1. Ga10Ge2O19 (space group Pm): HSE06 calculated direct band gap 3.78 eV
2. olivine-type Ca2GeO4: HSE06 calculated direct band gap 5.57 eV, calculated Eg^SOC 5.46 eV, density 3.54 g/cm³, signed distance to the hull of all other phases (positive above) -44 meV/atom; vs expt.: density = 3.53 g/cm³ (γ, olivine type)